Crystal; Method; Cell volume per atom [Å³ per atom]
D019 Al3La; r2SCAN0; 22